{"compound": "H-covered Si(001)-2×1, strained by −3.0% in its plane", "system": "reaction SiCl2(g) + H* → SiHCl2* (insertion in a surface bond) at a surface Si atom, 2.22 nm² cell", "method": "r2SCAN+rVV10", "TS distance between the two Si atoms that become bonded [Å]": 2.34, "d(Si–H) at the TS (bond formed) [Å]": 1.65, "d(Si–H) at the TS (bond cleaved) [Å]": 1.88, "lower-bound estimate of the transition structure's imaginary frequency [cm^-1]": 399}
{"compound": "otherwise H-covered Si(001)-2×1, with one Ge atom in the nearest like top site that isn't bonded to the site", "system": "reaction SiHCl3(g) → SiHCl2* + Cl* (dissociative adsorption) at the two atoms of one dimer (bare Si and bare Si), 2.36 nm² cell", "method": "r2SCAN+rVV10", "TS distance between the two Si atoms that become bonded [Å]": 3.08, "d(Cl–Si) at the TS (bond formed) [Å]": 2.40, "d(Si–Cl) at the TS (bond cleaved) [Å]": 2.16, "lower-bound estimate of the transition structure's imaginary frequency [cm^-1]": 100}